Computed values

Ca4Bi2O in I4/mmm, Po on Bi's site by a hydrogen-like model (on r²SCAN's band mass) (remark: a hydrogen-like estimate) → defect's deepest level by HSE06, from the nearer band edge 0.00 eV, dopant donor level below the conduction-band bottom, by HSE06 0.00 eV
lutetium manganese germanide (LuMn2Ge2) in I4/mmm, tetragonal by r2SCAN → formation energy -0.50 eV per atom
barium manganese titanium oxide (Ba2MnTiO6) in R-3m, rhombohedral by HSE06 → computed band gap 3.06 eV
LiNb3O8 in P21/c, Zr on Nb's site by r²SCAN, against HSE06's band edges → defect's donor level, below the conduction-band bottom 3.54 eV, defect's deepest level, from the nearer band edge 1.09 eV, defect's acceptor level, above the valence-band top 1.09 eV, defect's classical barrier to capture 1.33 eV, peak energy of the acceptor's emission 2.59 eV
TaRh intermetallic in P4/mmm, tetragonal, (101) facet by PBEsol → work function 4.53 eV
Zn4BeS5 in I-4 by r²SCAN+rVV10 → density 3.93 g/cm³, energy above competing phases 8 meV/atom, cohesive energy 3.62 eV/atom
strontium zinc arsenide (SrZn2As2) in P-3m1, trigonal by HSE06 → computed least direct gap 1.15 eV, computed band gap with spin-orbit coupling 1.04 eV
lanthanum tin antimonide (La4Sn2Sb) in I-42d, tetragonal by r2SCAN → bulk modulus 51 GPa
Bi24 Sb7 Te48 V1 in P1, triclinic by r²SCAN+rVV10 (remark: the magnetic order is undecided) → largest atomic moment 2.06 μB, magnetisation 0.01 T, lead of parallel spins over the best other order 0.0 meV per magnetic atom
Ba2Mg16In in R3m by r2SCAN → formation energy -0.10 eV per atom
TiTaTc2 intermetallic in Fm-3m, cubic by r2SCAN → bulk modulus 244 GPa
Ti2InN in P63/mmc, (0001) surface, slab: large by r2SCAN → adsorption energy of F by r2SCAN -3.013 eV
MgPd intermetallic in P4/mmm, tetragonal, (211) facet by r2SCAN → work function 3.87 eV
ScPtAl5 intermetallic in P4/mmm, tetragonal by r2SCAN → shear modulus 67 GPa, Young's modulus 168 GPa
Ag2 Hg1 S4 Si1 in I-42m, tetragonal by r2SCAN → density 5.30 g/cm³, energy above competing phases 10 meV/atom, cohesive energy 3.25 eV/atom
As2 O11 Ti4 in C2/c, monoclinic by HSE06 → least vertical distance from the electrons' band to the next, near its edge, in HSE06, up to 5 eV 0.00 eV
Sc4Mg3 in I4/mmm by r²SCAN+rVV10 (remark: the magnetic order is undecided) → largest atomic moment 0.35 μB, magnetisation 0.03 T, size of the spin polarisation at Fermi level 21 %
beta-wolfram, (321) facet by r2SCAN → surface energy 3.85 J/m² [experiment: W (Im-3m): mean surface energy = 2.8 J/m² (crystal-vapor)]
Cu4 S1 Te3 in Pmn21, orthorhombic by HSE06 → computed least direct gap 0.82 eV, computed band gap with spin-orbit coupling 0.77 eV, density 5.96 g/cm³, energy above competing phases 58 meV/atom
lutetium hafnium oxide (Lu4Hf3O12) in P-1, triclinic by r²SCAN+rVV10 → net magnetic moment 0.00 μB per atom
B2 Mn5 Si1 in I4/mcm, tetragonal by r²SCAN+rVV10 → shear modulus 139 GPa, Young's modulus 330 GPa
NdAgGa3 intermetallic in I4mm, tetragonal by r²SCAN+rVV10 → shear modulus 35 GPa, Young's modulus 92 GPa
Ga2 S2 Te1 in Cc, monoclinic by r2SCAN → electronic permittivity by r2SCAN 7.32
lanthanum yttrium silver oxide (La7YAg8O16) in P-1, triclinic, (-112) facet by r2SCAN → surface energy 0.58 J/m²